First-principles data

When ordered Cs0.25Rb0.75Br0.75I0.25 (Amm2) is calculated with hybrid DFT (HSE06) (remark: doubtful: it includes the strain energy of another functional's geometry), the alloy formation enthalpy from the Cmmm parent compounds Rb4Br3I and Cs4Br3I is 5.501 meV atom⁻¹.